DFT results

[PBE+D3] SnSi₄C₅ [I-4m2, No. 119], neutral native Sn interstitial, cell size N_atoms = 50: theoretical widest gap near the Fermi level = 0.362 eV, theoretical gap between filled and empty levels = 0.072 eV
[DFT-PBE] Li₆SbBi [R-3m, No. 166], -0.5% in-plane biaxial strain, (0001)-oriented (pseudocubic {111}): theoretical widest gap near the Fermi level = 0.497 eV, theoretical gap between filled and empty levels = 0.497 eV
[MS2] alpha-Ga₂O₃: theoretical widest gap near the Fermi level = 3.021 eV, theoretical gap between filled and empty levels = 3.021 eV; vs experiment: band gap = 5.1 eV (α, corundum)
[hybrid DFT (HSE06)] InKTe₂ [I4/mcm, No. 140]: theoretical widest gap near the Fermi level = 1.775 eV, theoretical gap between filled and empty levels = 1.775 eV
[DFT-PBE] Al₂GaInO₆ [R3, No. 146], neutral Ga monovacancy, cell size N_atoms = 40: theoretical widest gap near the Fermi level = 2.864 eV, theoretical gap between filled and empty levels = 0.000 eV
[hybrid DFT (HSE06)] AgNaCl₂ [P3m1, No. 156]: theoretical widest gap near the Fermi level = 3.544 eV, theoretical gap between filled and empty levels = 3.544 eV
[PBE0@PBE] CaPbF4 [R-3m], In substituting for Pb, under -1% of biaxial strain in the (0001) plane ({111} on the underlying cubic axes), 1 in 4: theoretical widest gap near the Fermi level = 3.022 eV, theoretical gap between filled and empty levels = 1.969 eV, net spin moment of the cell = 0.998 μB, largest spin moment on one atom = 0.336 μB
[hybrid DFT (HSE06)] 4H-ZnS, neutral interstitial H, cell size N_atoms = 32: theoretical widest gap near the Fermi level = 1.797 eV, theoretical gap between filled and empty levels = 1.088 eV, net spin moment of the cell = 1 μB, largest spin moment on one atom = 0.245 μB; vs experiment: undoped ZnS (4H, P63mc): band gap = 3.85 eV
[PBE+D3(BJ)] InOBr [Pmmn, No. 59]: theoretical widest gap near the Fermi level = 2.090 eV, theoretical gap between filled and empty levels = 2.090 eV
[HSE06@PBE] Ga2Al3P3As2 [Imm2]: theoretical widest gap near the Fermi level = 2.191 eV, theoretical gap between filled and empty levels = 2.191 eV
[DFT (r2SCAN)] Zn₂SSe [P3m1, No. 156], Fe-for-Zn substitution (next to 3 S and 1 Se), +3% (0001) epitaxial strain, dopant fraction 1/18: theoretical widest gap near the Fermi level = 1.073 eV, theoretical gap between filled and empty levels = 0.000 eV
[B3LYP] GeSi₃O₈ [Immm, No. 71], Bi-for-Ge substitution, 1/4 substitution: theoretical widest gap near the Fermi level = 2.211 eV, theoretical gap between filled and empty levels = 1.313 eV, largest spin moment on one atom = 0.160 μB